Calculated properties

We ran r²SCAN on calcium manganese nitride (Ca<sub>2</sub>MnN<sub>3</sub>) [C2/c] and found that its magnetic moment per atom is 0.00 Bohr magnetons per atom.
When RaCo2(PO4)2 [R-3] is calculated with r2SCAN+U, the magnetic moment per atom is 0.46 Bohr magnetons per atom.
We ran r2SCAN+rVV10 on K2Zr7Cl18 [P-1] and found that its magnetic moment per atom is 0.00 Bohr magnetons per atom.
When rubidium zinc fluoride (Rb<sub>2</sub>ZnF<sub>5</sub>) [P4/mmm] is calculated with r²SCAN, the magnetic moment per atom is 0.00 Bohr magnetons per atom.